Simulation summary

TaMo2CrN4 (space group P3m1), neutral Cr vacancy, 32-atom cell by rev-vdW-DF2 (remark: doubtful: the cells may be in different spin or electronic states, so their differences needn't come from the stated change) => DOS within ~0.4 eV of EF 0.311 states/eV per atom, spin polarisation of the electronic states near the Fermi level 8.94 %, total magnetic moment per cell 2.366 Bohr magnetons, maximum site-projected spin moment 0.767 Bohr magnetons
GeCu2O4 (space group Fddd), Al substituting for Ge, 1 in 4 by PBEsol => DOS within ~0.4 eV of EF 0.494 states/eV per atom